Simulation summary

| compound | space group | case | theory | result |
|---|---|---|---|---|
| L21 MnCo$_2$Ti | - | - | PBEsol | lowest zone-center optical phonon frequency (negative if imaginary) 224.5 1/cm |
| cubic Ba$_2$CdSbO$_6$ | Fm$\bar{3}$m | - | PBEsol | lowest zone-center optical phonon frequency (negative if imaginary) -72.51 1/cm |
| monoclinic TaNb$_3$ | P2/m | - | PBEsol | lowest zone-center optical phonon frequency (negative if imaginary) 101.5 1/cm; λ 1.176; electron mean free path at 300 K 2.693 nm |
| cubic Ba$_2$ZrPbO$_6$ | Fm$\bar{3}$m | +0.5% uniaxial strain parallel to [111] | r²SCAN | lowest zone-center optical phonon frequency (negative if imaginary) -78.92 1/cm; average electronic part of the relative permittivity 4.736; zero-frequency electronic refractive index (directional average) 2.176; birefringence Δn (n$_e$ − n$_o$) 0.005 |